DFT results

r2SCAN meta-GGA predicts that a neutral Se-on-Te antisite in Sc2TeSe (P-6m2) (48-atom cell) has a mean radial shift ⟨Δr⟩ of the defect's first neighbours (negative if inward) of -0.129 angstrom and a maximum host-atom displacement Δr_max of 0.132 angstrom.